Calculated properties

[LAK] PbCdHgSeTe₂ (Cm) (remark: doubtful: it includes the strain energy of another functional's geometry): formation energy = -0.36 eV per atom
[LDA] (110)-oriented Heusler MnNi₂Sb surface (Fm-3m), 6.2 Å slab: density of states within about 0.2 eV of the Fermi level = 0.733 states/eV per atom, spin polarisation near the Fermi level = -17.29 %, largest spin moment on one atom = 3.499 μB
[PW91] NaCl-type CaSe, As_{Se} center, 1 of 16 replaced (remark: doubtful: the moment doesn't fit the electron count, so bands are partly filled on this k-mesh): calculated widest gap near the Fermi level = 1.743 eV, calculated gap between filled and empty levels = 0.000 eV; vs observed: undoped CaSe (NaCl structure, Fm-3m): band gap 3.85 eV (2 K, indirect, X-Gamma)
[PBEsol] (110)-oriented γ-CuI surface, 10.6 Å slab: electron affinity = 3.11 eV; vs observed: CuI (F-43m): electron affinity 3 eV
[r²SCAN] AlGa₃Sb₃As (Amm2): volume = 27.5 Å³ per atom
[PBEsol] (010)-oriented AuCu₃Sn₄ surface (C2/m), 4.2 Å slab: work function = 4.49 eV
[PBE+D3(BJ)] CaZnF₄ (P4/mmm) (remark: doubtful: it includes the strain energy of another functional's geometry): energy of mixing from CaF2 and ZnF2 in the Fm-3m structure = 33.76 meV/atom
[r²SCAN] (100)-oriented YMn₂GeC surface (Cmcm), 7.4 Å slab: magnetic moment = 0.91 μB per atom